First-principles data

r2SCAN meta-GGA predicts that H at an interstitial site in amorphous In-Ga-Zn oxide (In:Ga:Zn = 10:1:1 at. ratio) (q = -1, H attached to an O that binds In at 2.12 Å and 2.12 Å, with the second-nearest O 1.69 Å from H) (remark: a learned potential made the glass; this method's wavenumbers just missed their lab check) has a ν_O-H (harmonic) of 3142 1/cm, an O–H bond distance of 0.992 Å and a Bader charge of H of 0.61 e. ωB97M(2)//PBE0-D3(BJ) gives the gas-phase reaction GaCl(OiPr)2 → Ga(OiPr)2 + Cl (remark: not checked against measurements) a bond dissociation enthalpy at 298 K of 426.2 kJ mol⁻¹. ωB97M-V//ωB97X-D3(BJ) predicts that gaseous InCl(NSi2H6) (name: chloro(disilylamido)indium) (remark: not checked against measurements) has an ionization energy (adiabatic) of 7.38 eV. harmonic transition-state theory on r2SCAN+rVV10//rev-vdW-DF2 gives the reaction AlH2(acac)* → AlH(acac)* + H* on Ni(111) (acac: acetylacetonate) (remark: the same calculation in rev-vdW-DF2 missed its lab check on barriers) a log10 of the backward rate constant in site⁻¹ s⁻¹ at 300 °C and unit coverages of 6.3 and a log10 of the reactive sticking probability at 300 °C of 0.0.